Calculated properties

With r²SCAN-D4//PBE0-D3(BJ), we obtain for the gas-phase reaction Ga(OEt)3 + NH3 → Ga(NH2)(OEt)2 + EtOH (remark: not checked against measurements; the saddle lies below the separated products; the reactants first form a complex; the barrier from the reactants' complex may be much higher) a one-step enthalpic barrier at 298 K, measured from the isolated reactants of -32.9 kJ mol⁻¹.

With r²SCAN-D4//ωB97X-D3(BJ), we obtain for the gas-phase oxidative addition of CH₃CH₂I to Mo(CO)₅ to form Mo(C₂H₅)I(CO)₅ (remark: the same calculation in ωB97M-V missed its lab check on activation energies; backside and radical paths weren't searched) an activation enthalpy ΔH‡ at 298 K for the singlet pathway from isolated reactants of 51.4 kJ mol⁻¹.

With CCSD(T)//PBE0-D3(BJ), we obtain for the gas-phase reaction TeH(NiPr2) → TeH(NHiPr) + propene (remark: not checked against measurements) a Δ‡H at 298 K (one step) of 260.4 kJ mol⁻¹.

Calculations on the gas-phase oxidative addition Ir(acac)(cod) + Si2H6 → Ir(SiH3)2(acac)(cod) (acac: acetylacetonate, cod: 1,5-cyclooctadiene) with PBE0-D3(BJ)//ωB97X-D3(BJ) (remark: the same calculation in ωB97M-V missed its lab check on activation energies) yield an activation enthalpy ΔH‡ at 298 K for the singlet pathway from isolated reactants of 35.5 kJ mol⁻¹.